bare C54-TiSi2(001), surface Ti atom (bonded to 8 Si, and to F of the adsorbate; 0.1 Å above the adsorbate-free surface's top heavy atom; one of 3 alike) beside reacted SF6 (split into F3S (on Si) and 3 × F (on Ti)), coverage 0.64 per nm² | PBEsol ΔSCF on r2SCAN+rVV10 geometries (remark: its lab check passed, but had no case like this; the thin slab distorts; the surface is metastable, as it has a lower form; its calibration, in a metal, may not carry over; other products may be lower) | binding energy Eb of the titanium 2p3/2 level with respect to the Fermi energy after calibration to one experimental line 454.40 eV
Al2O3 (amorphous, 7.2 surface OH per nm²), Ti atom (bonded to 4 I, and to 2 O of the surface) of intact adsorbed TiI4, surface concentration Γ = 0.90 nm⁻² | PBEsol ΔSCF on r2SCAN+rVV10 geometries (remark: its lab check passed, but had no case like this; one small patch, and a learned potential made the glass; the surface is metastable, as it has a lower form; partly dissociated, with a bond stretched by over 18%; its calibration, in a metal, may not carry over; a bond of the surface opens; less sure for a transition metal in a compound) | Ti 2p3/2 BE (vs. E_vac of the adsorbate-free surface, one-point calibration to experiment) 461.67 eV
amorphous HfO2 between TiN(001) electrodes with 5.2 more O per nm², Ti atom (bonded to 1 C at 1.99 Å and 5 N at 2.09 to 2.32 Å; bonded to the added C; 2.0 Å into the electrode from the electrode's outer plane) at interstitial C (in the electrode's outer plane) in a stack | LAK ΔSCF on r2SCAN geometries (remark: atoms' shifts narrowly missed their lab check; one small model of the interface; the stack has a lower, rebuilt form; includes a wider rearrangement of the stack; atoms move off their sites) | binding energy of the titanium 2p3/2 core level from the Fermi energy, calibrated using one experimental line 454.97 eV | ΔBE of Ti 2p (reference: mean line inside the electrode, defect absent) 0.04 eV
TiN(111) with a mixed O/OH termination (O:OH = 2:1) filling all sites of the next N layer, surface Ti atom (bonded to 3 O, and to F of the adsorbate; 0.6 Å above the adsorbate-free surface's top heavy atom) beside adsorbed atomic F, surface concentration Γ = 1.08 nm⁻² | PBEsol ΔSCF on r2SCAN+rVV10 geometries (remark: its lab check passed, but had no case like this; an idealized termination; its calibration, in a metal, may not carry over; a bond of the surface opens) | binding energy Eb of the titanium 2p3/2 level with respect to the Fermi energy after calibration to one experimental line 455.92 eV
bare monoclinic HfO2(001), Ti atom (in Cl3Ti; bonded to 3 Cl, and to 2 O of the surface) of reacted TiCl4 (split into Cl3Ti (on Hf and O) and Cl (on Hf)), coverage 0.95 per nm² | HSE06 ΔSCF on r2SCAN+rVV10 geometries (remark: its lab check passed, but had no case like this; the surface is metastable, as it has a lower form; its calibration, in a metal, may not carry over; other products may be lower; less sure, as electrons probably drifted into a level that the hole pulls down; less sure for a transition metal in a compound) | Ti 2p3/2 BE (vs. E_vac of the adsorbate-free surface, one-point calibration to experiment) 463.46 eV
hydroxylated anatase TiO2(001), with 4.7 terminal OH per nm², Ti atom (in C9H21O3Ti; bonded to 3 O, and to 2 O of the surface) of the adsorbed product of the step O-H* + Ti(OiPr)4 → O-Ti(OiPr)3* + iPrOH, coverage 0.78 per nm² | PBEsol ΔSCF on r2SCAN+rVV10 geometries (remark: its lab check passed, but had no case like this; the real surface's full reconstruction is left out; its calibration, in a metal, may not carry over; the product may have lower forms; less sure for a transition metal in a compound) | Ti 2p3/2 BE (vs. E_vac of the adsorbate-free surface, one-point calibration to experiment) 462.16 eV
bare Ti(0001), surface Ti atom (bonded to 9 Ti; level with the surface's top heavy atom; one of 16 alike) | RPBE ΔSCF on r2SCAN+rVV10 geometries (remark: its lab check passed, but had no case like this) | binding energy Eb of the titanium 2p3/2 level with respect to the Fermi energy after calibration to one experimental line 453.68 eV | ΔBE(Ti 2p3/2) vs. the substrate peak -0.05 eV
a-HfO2/a-SiO2 capacitor with TiN(001) top and bottom electrodes and an extra 1.7 O atoms per nm², Ti atom (bonded to 5 N at 2.02 to 2.16 Å and 1 F at 2.23 Å; bonded to the added F; in the electrode's outer plane against the amorphous SiO2) at F on O's site (2.1 Å into the amorphous SiO2 from the electrode's outer plane) in a stack | r2SCAN ΔSCF (remark: atoms' shifts narrowly missed their lab check; one small model of the interface) | binding energy of the titanium 2p3/2 core level from the Fermi energy, calibrated using one experimental line 455.40 eV | ΔBE of Ti 2p (reference: mean line inside the electrode, defect absent) 0.28 eV
orthorhombic Hf0.5Zr0.5O2 capacitor with TiN(111) electrodes and an excess of 5.6 oxygen atoms per nm², Ti atom (bonded to 5 N at 2.05 to 2.16 Å and 1 O at 2.24 Å; bonded to the added O; 2.3 Å into the electrode from the electrode's outer plane that the polarization points towards) at O on N's site (1.1 Å into the electrode from the electrode's outer plane that the polarization points towards) in a stack | LAK ΔSCF on r2SCAN geometries (remark: atoms' shifts narrowly missed their lab check; one small model of the interface; the oxide has a head-to-head domain wall) | binding energy of the titanium 2p3/2 core level from the Fermi energy, calibrated using one experimental line 455.12 eV | ΔBE of Ti 2p (reference: mean line inside the electrode, defect absent) 0.10 eV
metal-insulator-metal stack (amorphous ZrO2, TiN(001) electrodes, O excess of 5.2 atoms/nm²), Ti atom (bonded to 2 O at 1.92 to 2.00 Å and 4 N at 2.10 to 2.29 Å; 0.6 Å outside the electrode's outer plane) in a stack | r2SCAN ΔSCF (remark: atoms' shifts narrowly missed their lab check; one small model of the interface) | binding energy of the titanium 2p3/2 core level from the Fermi energy, calibrated using one experimental line 456.32 eV | Ti 2p binding energy shift relative to the average peak position in the electrode interior 1.23 eV
gaseous (cyclopentadienyl)tris(dimethylamido)titanium (TiCp(NMe2)3), Ti atom (bonded to 3 N and 5 C), in the isolated-molecule limit | HSE06 ΔSCF on r2SCAN+rVV10 geometries (remark: its calibration, in a metal, may not carry over; less sure for a transition metal in a compound) | Ti 2p3/2 BE (vs. E_vac, one-point calibration to experiment) 460.65 eV
clean (110)-oriented RuAl surface, Ti atom (bonded to 4 Cl, and to Ru of the surface) of intact adsorbed TiCl4, surface concentration Γ = 1.00 nm⁻² | RPBE ΔSCF on r2SCAN+rVV10 geometries (remark: its lab check passed, but had no case like this; partly dissociated, with a bond stretched by over 18%; its calibration, in a metal, may not carry over; at best metastable, as a reacted form is lower; less sure for a transition metal in a compound) | binding energy Eb of the titanium 2p3/2 level with respect to the Fermi energy after calibration to one experimental line 454.67 eV
bare MgO(100), Ti atom (bonded to 4 N, and to O of the surface) of intact adsorbed Ti(NMe2)4, coverage 0.71 per nm² | r2SCAN ΔSCF on r2SCAN+rVV10 geometries (remark: its lab check passed, but had no case like this; its calibration, in a metal, may not carry over; less sure for a transition metal in a compound) | Ti 2p3/2 BE (vs. E_vac of the adsorbate-free surface, one-point calibration to experiment) 460.69 eV
amorphous Al2O3 film with TiN(001) top and bottom electrodes, Ti atom (bonded to 5 N at 2.00 to 2.11 Å; in the electrode's outer plane) in a stack | r2SCAN ΔSCF (remark: atoms' shifts narrowly missed their lab check; one small model of the interface; the stack has a lower, rebuilt form) | binding energy of the titanium 2p3/2 core level from the Fermi energy, calibrated using one experimental line 455.21 eV | Ti 2p binding energy shift relative to the average peak position in the electrode interior 0.03 eV
β-Si3N4(0001) (6.0 NH2/nm², 6.0 NH/nm²), Ti atom (in C9H21O3Ti; bonded to 3 O, and to N of the surface) of the adsorbed product of the step N-H* + Ti(OiPr)4 → N-Ti(OiPr)3* + iPrOH, surface concentration Γ = 0.67 nm⁻² | PBEsol ΔSCF on r2SCAN+rVV10 geometries (remark: its lab check passed, but had no case like this; its calibration, in a metal, may not carry over; the product may have lower forms; less sure, as electrons probably drifted into a level that the hole pulls down; less sure for a transition metal in a compound) | Ti 2p3/2 BE (vs. E_vac of the adsorbate-free surface, one-point calibration to experiment) 460.56 eV
clean (110)-oriented NiAl surface, Ti atom (bonded to 4 I, and to Ni of the surface) of intact adsorbed TiI4, surface concentration Γ = 1.08 nm⁻² | PBEsol ΔSCF on r2SCAN+rVV10 geometries (remark: its lab check passed, but had no case like this; its calibration, in a metal, may not carry over; at best metastable, as a reacted form is lower; less sure for a transition metal in a compound) | binding energy Eb of the titanium 2p3/2 level with respect to the Fermi energy after calibration to one experimental line 454.60 eV
pristine Cu(111), Ti atom (in C6H18N3Ti; bonded to 3 N, and to 3 Cu of the surface) of the adsorbed product of the step Ti(NMe2)4 → Ti(NMe2)3* + NMe2*, surface concentration Γ = 1.14 nm⁻² | PBEsol ΔSCF on r2SCAN+rVV10 geometries (remark: its lab check passed, but had no case like this; its calibration, in a metal, may not carry over; the product may have lower forms; less sure for a transition metal in a compound) | binding energy Eb of the titanium 2p3/2 level with respect to the Fermi energy after calibration to one experimental line 455.11 eV